r2SCAN+rVV10 gives the (100) surface of AgCu2AsTe4 [I-4] a surface energy of 0.37 J/m².
r2SCAN predicts that a (211)-oriented surface of cubic Mg₅Pd₆Ag₄Si₁₆ (magnesium palladium silver silicide) [F4̄3m] has a surface energy of 0.97 J/m².
r2SCAN predicts that a (310)-oriented surface of cubic Sc₃TlB (scandium thallium boride) [Pm3̄m] has a surface energy of 1.51 J/m².
r2SCAN predicts that the (310) surface of SrCaGa4O8 [Imm2] has a surface energy of 1.23 J/m².